DFT results

Hf2CrSi2 (space group P4/mbm), (100) surface, 6.4 Å film | PBEsol+DMFT | long-time d-shell moment in the paramagnet (maximum over sites) 2.689 μ_B | largest unscreened (instantaneous) d-shell local moment 3.188 μ_B
MoBr3 (space group Pmmn) | PBEsol+DMFT | long-time d-shell moment in the paramagnet (maximum over sites) 2.051 μ_B | largest unscreened (instantaneous) d-shell local moment 2.452 μ_B
MnO2 (space group I4/m), (110) surface, 6.9 Å film | PBEsol+DMFT (remark: not the ground state) | long-time d-shell moment in the paramagnet (maximum over sites) 2.909 μ_B | largest unscreened (instantaneous) d-shell local moment 3.111 μ_B
orthorhombic perovskite strontium molybdate(IV) (space group Imma, no. 74) | PBEsol+DMFT | long-time d-shell moment in the paramagnet (maximum over sites) 0.431 μ_B | largest unscreened (instantaneous) d-shell local moment 1.749 μ_B | quasiparticle mass enhancement factor m*/m_b 1.455
LaRh2B2N (space group I4/mmm), O substituting for N, 1 in 5 | PBEsol+DMFT | long-time d-shell moment in the paramagnet (maximum over sites) 0.032 μ_B | largest unscreened (instantaneous) d-shell local moment 1.228 μ_B
HfRhNi2 (space group P4/mmm, no. 123) | PBEsol+DMFT | long-time d-shell moment in the paramagnet (maximum over sites) 0.151 μ_B | largest unscreened (instantaneous) d-shell local moment 1.189 μ_B
γ-Nb4N3 (space group I4/mmm), Li substituting for Nb (5-fold site), 1 in 20 | PBEsol+DMFT | long-time d-shell moment in the paramagnet (maximum over sites) 0.080 μ_B | largest unscreened (instantaneous) d-shell local moment 1.636 μ_B
CsPdO6I (space group P312, no. 149), neutral krypton interstitial defect, cell size N_atoms = 27 | PBEsol+DMFT | long-time d-shell moment in the paramagnet (maximum over sites) 0.029 μ_B | largest unscreened (instantaneous) d-shell local moment 1.112 μ_B
Co3Sn2 (space group R-3m, no. 166) | PBEsol+DMFT | long-time d-shell moment in the paramagnet (maximum over sites) 0.545 μ_B | largest unscreened (instantaneous) d-shell local moment 1.496 μ_B
Hf2TiGa2(100) slab (space group P4/mbm, no. 127), 10.4 Å thin film | PBEsol+DMFT | long-time d-shell moment in the paramagnet (maximum over sites) 0.784 μ_B | largest unscreened (instantaneous) d-shell local moment 1.767 μ_B | quasiparticle mass enhancement factor m*/m_b 1.360
MnIr3Al2 (space group P4/mmm) | PBEsol+DMFT | long-time d-shell moment in the paramagnet (maximum over sites) 3.832 μ_B | largest unscreened (instantaneous) d-shell local moment 3.955 μ_B
LiFePO4 (lithium iron phosphate) (space group Cmcm, no. 63), gallium atom occupying an iron lattice site, 1 out of 4 | PBEsol+DMFT | long-time d-shell moment in the paramagnet (maximum over sites) 3.893 μ_B | largest unscreened (instantaneous) d-shell local moment 3.909 μ_B